1. monoclinic AlRb₂CsS₃ in #12: r²SCAN+rVV10 energy of formation -1.50 eV/atom
2. orthorhombic NaRb₂GeBr₅ in #36: r²SCAN+rVV10 energy of formation -1.45 eV/atom
3. orthorhombic AgPd₄W in #47: r2SCAN meta-GGA energy of formation -0.06 eV/atom
4. tetragonal Zn₁₅Cu₄Pd in #123: r2SCAN meta-GGA energy of formation -0.11 eV/atom